First-principles data

LiHoO$_{2}$ (space group P2$_{1}$/c, #14) was studied in DFT-HSE06 (remark: 4f levels left out), where its calculated lowest direct bandgap equals 5.71 eV.
Within DFT-r2SCAN, AgCuI$_{2}$ (space group I-42d, #122) is found to have a ρ of 5.67 g/cm3, an energy relative to competing phases of 16 meV atom⁻¹ and a cohesive energy of 2.57 eV/atom.
A neutral vacancy on the N sublattice in InHf$_{4}$N$_{3}$ (space group P6$_{3}$/mmc, #194) was studied in DFT (LDA), where its ΔM$_{tot}$ per vacancy equals 0.00 Bohr magnetons.
The (20-21) surface of Cu6AuGe (space group P-6m2) was studied in DFT-r2SCAN, where its surface energy σ equals 1.31 J/m2.
Within DFT-r2SCAN, Co4GaGe3 (space group R3) (remark: 66% if the elements aren't told apart) is found to have a relative area of the most exposed facet family in the Wulff construction of 36 %.
Within HSE06+D3, InSb3S6 (space group Cmc21) (no spin) is found to have a mean atomic volume of 24.4 Å3/atom.
an YAg$_{2}$Zn$_{3}$(0001) slab (space group P6/mmm, #191) was studied in DFT-r2SCAN (remark: on the YAg2 side of (0001), C next to Y, H to Ag and Y), where its DFT-r2SCAN reaction barrier for CH$_{4}$ dissociation starting from the free molecule and clean surface equals 1.407 eV, its DFT-r2SCAN reaction barrier for CH$_{4}$ dissociation from the adsorbed molecular precursor equals 1.50 eV and its r2SCAN saddle-point energy for CH$_{4}$ dissociation equals 1.41 eV.
Within G0W0 from r2SCAN, double perovskite NaBa$_{2}$ReO$_{6}$ is found to have a quasi-particle gap from single-shot GW of 3.83 eV.
K$_{2}$CdGeS$_{4}$ (space group I-42m, #121) was studied in r2SCAN+rVV10, where its net magnetization equals 0.00 Bohr magnetons per atom.
Mg$_{3}$NiO$_{4}$ (space group I4/mmm, #139) was studied in r2SCAN+U, where its largest local moment equals 1.66 Bohr magnetons, its spontaneous magnetization equals 0.00 T and its magnetic energy difference ΔE = E$_{other}$ − E$_{FM}$ (lowest-energy other order) equals -93 meV per magnetic atom.
RbBiClF$_{3}$ (space group Pbca, #61) was studied in G0W0 with spin-orbit coupling, where its calculated band-gap energy equals 6.64 eV.
scheelite-type SrMoO$_{4}$ was studied in r2SCAN+rVV10, where its ρ equals 4.77 g/cm3, its energy relative to competing phases equals -247 meV atom⁻¹ and its cohesive energy equals 6.03 eV/atom. Measurements on SrMoO4 (I41/a) find a density of 4.662 g/cm³ (298 K).
an Ag$_{2}$SnTeS$_{2}$(010) slab (space group Imm2, #44) was studied in r2SCAN+rVV10, where its surface energy σ equals 0.39 J/m2.
Within DFT-r2SCAN, an InAl$_{3}$Te$_{4}$(0001) slab (space group P6$_{3}$mc, #186) is found to have a surface energy σ of 0.03 J/m2.
Y$_{4}$GeTe$_{3}$ (space group Cmmm, #65) was studied in r2SCAN+rVV10, where its bulk modulus B equals 67 GPa.
Within r2SCAN+rVV10, Sc$_{3}$As$_{2}$Se (space group P-3m1, #164) is found to have an E$_{f}$ of -1.74 eV/atom.